Simulation summary

At the r²SCAN level, H-decorated O vacancy near the interface of amorphous SiO2 on amorphous InGaZnO4 (interface model 2) (z = 1.2 Å into amorphous InGaZnO4, with z = 0 at interface 1) (remark: one site in one model; the defect moves or rebonds away from this site; a lower state of another sort isn't counted; an unsure charge correction; a lower structure may be missing; the passivant doesn't stay bonded at the defect; its depth differs with its charge; not checked against measurements) shows a binding energy (positive if bound) relative to interstitial H 5.0 Å into the amorphous InGaZnO4, Fermi level at the VBM of amorphous InGaZnO4 of -0.01 eV, a H binding energy relative to interstitial H 5.0 Å into a-InGaZnO4, positive if bound, E_F at midgap of a-InGaZnO4 of -0.01 eV and a binding energy (positive if bound) relative to interstitial H 5.0 Å into the amorphous InGaZnO4, Fermi level at the CBM of amorphous InGaZnO4 of -0.01 eV.